[PBEsol] HfPd5Cu2 (No. 139) (remark: without LO-TO splitting): highest optical phonon frequency at Γ = 227 cm^-1
[PBEsol] Cu3BiSe4 (Pmn21) (remark: without LO-TO splitting): highest optical phonon frequency at Γ = 224 cm^-1
[MEAM (force field)] Cr5Fe3 (No. 65) (remark: without LO-TO splitting): highest optical phonon frequency at Γ = 264 cm^-1
[PBEsol] In4GaAs2Sb3 (No. 119) (remark: without LO-TO splitting): highest optical phonon frequency at Γ = 215 cm^-1
[PBEsol] CuGaSn (No. 166) (remark: without LO-TO splitting): highest optical phonon frequency at Γ = 185 cm^-1
[PBEsol] Zr3TiAs4 (P3m1) (remark: without LO-TO splitting): highest optical phonon frequency at Γ = 288 cm^-1
[MACE-MPA-0 (machine-learned potential)] IrNi5 (No. 12) (remark: without LO-TO splitting): highest optical phonon frequency at Γ = 240 cm^-1
[PBEsol] BaIrGa2 (No. 166) (remark: without LO-TO splitting): highest optical phonon frequency at Γ = 203 cm^-1
[EAM (force field)] Co4PtNi2 (No. 160) (remark: without LO-TO splitting): highest optical phonon frequency at Γ = 308 cm^-1
[PBEsol] ordered InSe0.5S0.5 (No. 31) (remark: doubtful: it relaxed to a cell whose proportions differ from the given one's by over 8%; without LO-TO splitting): highest optical phonon frequency at Γ = 292 cm^-1
[SevenNet-l3i5 (machine-learned potential)] BaSrW2O8 (I-4m2) (remark: without LO-TO splitting): highest optical phonon frequency at Γ = 904 cm^-1
[PBEsol] Ag8Sn3 (C2/m) (remark: without LO-TO splitting): highest optical phonon frequency at Γ = 146 cm^-1